HfO2 in Pca21, Sr on Hf's site next to Ti on Hf's site
functional: HSE06
magnetic moment (q = -2): 0 Bohr magnetons
magnetic moment (q = -3): 1 Bohr magnetons
magnetic moment (q = -4): 2 Bohr magnetons